DFT results

At the r²SCAN ΔSCF on r²SCAN+rVV10 geometries level, a surface Pt atom (bonded to 9 Pt, and to C of the adsorbate; 1.1 Å below the adsorbate-free surface's top heavy atom) beside the adsorbed product of the step Ru(dmbd)(CO)3 → Ru(dmbd)(CO)2* + CO* (dmbd = 2,3-dimethylbutadiene) on Pt(111) slab with a p(2×2) array of O adatoms in threefold fcc positions (¼ monolayer) (at a coverage of 0.94/nm²) (remark: its lab check passed, but had no case like this; the program warned about the relaxation's electronic state; the product may have lower forms) shows an EB(Pt 4f7/2) (EF = 0, calibrated to one experimental line) of 72.32 eV, a ΔEB(Pt 4f7/2) relative to the substrate line of 1.26 eV, a Pt 4f7/2 CLS in the initial-state approximation, relative to the substrate peak of 0.88 eV and a ΔBE_final(Pt 4f7/2) vs. substrate peak of 0.38 eV.